Calculated properties

We ran r2SCAN+U on Mg3NiO4 (Pm-3m) and found that its magnetization M is 0.00 Bohr magnetons per atom.
When FeF2 (I41/amd) is calculated with r2SCAN+U, the magnetization M is 0.00 Bohr magnetons per atom. Experimentally, FeF2 (amorphous) has a saturation moment per atom of 1.3 μB (film, approximate; saturated at high field, below 21 K, magnetization).